First-principles data

O-covered Ir(111) (0.25 ML, fcc sites, 2×2), surface Ir atom (bonded to 9 Ir, and to C of the adsorbate; 1.1 Å below the adsorbate-free surface's top heavy atom) beside reacted GaEt3 (split into C2H5Ga (on Ir and O), C2H5 (on O) and C2H5 (on Ir)), surface coverage 0.98 nm⁻² by r²SCAN+rVV10 (remark: other products may be lower) -> smallest bonded Ir–Ir distance 2.71 Å, largest bond length d(Ir–Ir) 2.79 Å, Ir–C bond length to the adsorbate 2.13 Å